{"formula": "Rb₃NbSeTe₃", "sg": "R3m", "case": "neutral Rb-site vacancy, 32-atom cell", "xc": "r2SCAN", "mean outward NN displacement Δr around the defect [angstrom]": -0.012, "maximum atomic displacement in the host lattice [angstrom]": 0.388}
{"formula": "VPt8", "sg": "I4/mmm", "xc": "HSEsol", "DOS within ~0.2 eV of EF [states/eV per atom]": 0.771}
{"formula": "W₂IrRh", "sg": "I4/mmm", "xc": "MS-PBEl", "DOS within ~0.4 eV of EF [states/eV per atom]": 0.468}
{"formula": "Ti3Se5", "sg": "P-1", "case": "neutral Se vacancy (site 4 of 5), 32-atom cell", "xc": "HISS", "DOS within ~0.4 eV of EF [states/eV per atom]": 0.373}
{"formula": "ordered CdS₀.₇₅Te₀.₂₅", "sg": "Cm", "xc": "PET-MAD-S 1.6 (machine-learned potential)", "mean atomic volume [Å³/atom]": 27.6}
{"formula": "ScRhAu₂ (100) surface", "sg": "I4/mmm", "case": "7.8 Å film", "xc": "PBEsol", "calculated energy band gap [eV]": 0.00}
{"formula": "Ag₇HgAl₄", "sg": "C2/m", "case": "far pair", "xc": "HSE06", "DOS within ~0.4 eV of EF [states/eV per atom]": 0.218}
{"formula": "ordered Hg₀.₅Zn₀.₅S₀.₇₅Te₀.₂₅ (11-20) surface", "sg": "P3m1", "case": "6.1 Å film", "xc": "PBEsol", "surface energy per unit area [J/m²]": 0.19}
{"formula": "L12 Ni₃Fe", "case": "substitutional In impurity at the Ni site, 16.7% In", "xc": "PBEsol+DMFT", "largest lasting magnetic moment of any d shell in the paramagnetic regime [μ_B]": 2.481, "largest instantaneous d-shell moment m_inst [μ_B]": 2.692}
{"formula": "BaZn₂AlGe (100) surface", "sg": "I4mm", "case": "8.9 Å film", "xc": "PBEsol", "E_vac − EF [eV]": 3.47}
{"formula": "La3PtTe2", "sg": "I4/mmm", "xc": "PET-OMat-S (machine-learned potential)", "C44 [GPa]": 15.92, "VRH Poisson's ratio": 0.328, "longitudinal sound speed in the polycrystalline material [km/s]": 3.385, "vt (polycrystal) [km/s]": 1.714, "Debye temperature from elastic constants [K]": 179.6}
{"formula": "NiVO4", "sg": "C2/c", "xc": "PBEsol", "calculated ε(lowest unoccupied) − ε(highest occupied) [eV]": 0.000}